{"formula": "bare GaN(11-20) surface", "case": "neutral Si atom on Ga's site, cell cross-section 1.14 nm² parallel to the surface", "xc": "rev-vdW-DF2//r2SCAN+rVV10", "remark": "r2SCAN+rVV10 missed its lab check; the reference has a trapped carrier, so it depends on that one's depth", "segregation energy from the fifth atomic layer to the top atomic layer (negative if favourable) [eV]": -0.42, "segregation energy from the fifth atomic layer to the second atomic layer (negative if favourable) [eV]": -0.60, "segregation energy from the fifth to the third atomic layer (negative if favorable) [eV]": -0.33, "segregation energy from the fifth atomic layer to the fourth atomic layer (negative if favourable) [eV]": -0.15}
{"formula": "H-terminated 4H-SiC(0001)", "case": "neutral As atom on Si's site, calculated in a cell of 0.98 square nanometers", "xc": "r2SCAN+rVV10", "remark": "this method missed its lab check; a state is metallic, and so sensitive to the k-mesh", "segregation energy from the fifth atomic layer to the top atomic layer (negative if favourable) [eV]": -0.23, "segregation energy from the fifth atomic layer to the third atomic layer (negative if favourable) [eV]": -0.01, "segregation energy from the fifth atomic layer to the top atomic layer, with that site's H gone to the gas as ½ H2 (negative if favourable) [eV]": -2.27}
{"formula": "clean GaN(11-20)", "case": "neutral C atom on N's site, 1.14 nm² cell", "xc": "rev-vdW-DF2//r2SCAN+rVV10", "remark": "r2SCAN+rVV10 missed its lab check", "segregation energy from the fifth atomic layer to the top atomic layer (negative if favourable) [eV]": -0.71, "segregation energy from the fifth atomic layer to the second atomic layer (negative if favourable) [eV]": -0.29, "segregation energy from the fifth to the third atomic layer (negative if favorable) [eV]": -0.14, "segregation energy from the fifth atomic layer to the fourth atomic layer (negative if favourable) [eV]": -0.09}